Task: estimate the r2SCAN+rVV10 result for single-layer SnTe with the SnS-type structure (at +4% strain along the zigzag axis with the other axis held, uniform polarization reversal at fixed lattice, s is the path length over all atoms) (remark: not checked against measurements).
Answer: polar displacement of the metal atoms along the armchair direction at s = 0.07 Å 0.26 Å, polar displacement of the metal atoms along the armchair direction at s = 0.13 Å 0.23 Å, polar displacement of the metal atoms along the armchair direction at s = 0.23 Å 0.16 Å, polar displacement of the metal atoms along the armchair direction at s = 0.33 Å 0.09 Å and polar displacement of the metal atoms along the armchair direction at s = 0.43 Å 0.00 Å